Simulation summary

Ba4SbNbS8 [C2/m]; GGA-PBE; lattice parameter a: 16.59 Å; lattice parameter b: 4.963 Å; c lattice constant: 10.04 Å; crystal density: 4.302 g cm⁻³; mean NN distance: 2.678 Å; cell angle beta (conventional cell): 107.8 deg